{"formula": "CoNi3In4 intermetallic", "sg": "Im-3m, cubic", "xc": "DFT (PBEsol)", "average DOS within approximately ±0.2 eV of the Fermi level [states/eV per atom]": 0.645, "spin polarisation near the Fermi level [%]": -37.78, "Hill-averaged shear modulus GH [GPa]": 40.90, "VRH-averaged elastic modulus E [GPa]": 111.5, "single-crystal elastic constant C11 [GPa]": 159.8, "single-crystal elastic constant C12 [GPa]": 124.9}